Q: What does DFT (r2SCAN) give for NaUVO6 in P21/c?
A: The mean atoms-in-molecules (AIM) basin volume for Na is 9.6 Å^3, the mean atoms-in-molecules (AIM) basin volume for U is 14.2 Å^3, the mean atoms-in-molecules (AIM) basin volume for V is 7.1 Å^3 and the mean atoms-in-molecules (AIM) basin volume for O is 16.3 Å^3.

Task: estimate the DFT (r2SCAN) result for orthorhombic NiRuIr in Imm2.
Answer: mean atoms-in-molecules (AIM) basin volume for Ni 10.0 Å^3, mean atoms-in-molecules (AIM) basin volume for Ru 13.1 Å^3 and mean atoms-in-molecules (AIM) basin volume for Ir 15.3 Å^3

Task: estimate the DFT (r2SCAN) result for tetragonal Li4Pd2TlGe in P-4m2.
Answer: mean atoms-in-molecules (AIM) basin volume for Li 3.5 Å^3, mean atoms-in-molecules (AIM) basin volume for Pd 26.4 Å^3, mean atoms-in-molecules (AIM) basin volume for Tl 30.9 Å^3 and mean atoms-in-molecules (AIM) basin volume for Ge 22.9 Å^3

Task: estimate the DFT (r2SCAN) result for tetragonal Pd9AuBi2 in P4/mmm.
Answer: mean atoms-in-molecules (AIM) basin volume for Pd 16.1 Å^3, mean atoms-in-molecules (AIM) basin volume for Au 17.9 Å^3 and mean atoms-in-molecules (AIM) basin volume for Bi 18.3 Å^3

Q: What does DFT (r2SCAN) give for orthorhombic La3Al3Sn2 in Cmcm?
A: The mean atoms-in-molecules (AIM) basin volume for La is 26.1 Å^3, the mean atoms-in-molecules (AIM) basin volume for Al is 22.3 Å^3 and the mean atoms-in-molecules (AIM) basin volume for Sn is 38.2 Å^3.

Task: estimate the DFT (r2SCAN) result for monoclinic Cr2As3 in C2/m.
Answer: mean atoms-in-molecules (AIM) basin volume for Cr 10.9 Å^3 and mean atoms-in-molecules (AIM) basin volume for As 21.5 Å^3

Q: What does r²SCAN+rVV10 give for hexagonal ZrS2 in P6_3/mmc?
A: The mean atoms-in-molecules (AIM) basin volume for Zr is 12.3 Å^3 and the mean atoms-in-molecules (AIM) basin volume for S is 30.9 Å^3.

Task: estimate the DFT (r2SCAN) result for HfIrPdZn in F-43m.
Answer: mean atoms-in-molecules (AIM) basin volume for Hf 12.1 Å^3, mean atoms-in-molecules (AIM) basin volume for Ir 21.7 Å^3, mean atoms-in-molecules (AIM) basin volume for Pd 17.5 Å^3 and mean atoms-in-molecules (AIM) basin volume for Zn 11.7 Å^3